First-principles data

With r²SCAN, we obtain for an In atom (bonded to 4 O; 3.83 Å from the defect) at an O vacancy with one H 2.8 Å away (charge -1; as H on metal; the missing O was bonded to 2 Ga and 2 Zn; the metals nearest to the vacant site are Ga at 1.5 Å, Ga at 1.6 Å, Zn at 2.5 Å, Zn at 2.8 Å and Ga at 3.6 Å) in low-density a-InGaZnO4 model with ρ = 5.24 g·cm⁻³ (remark: such values missed their lab check, which had only other elements; a learned potential made the glass; metals trap two of the electrons, and in HSE06 such forms are almost never as stable as charge +1) a C_Q(¹¹⁵In) of -443 MHz and an EFG asymmetry parameter η of 0.65.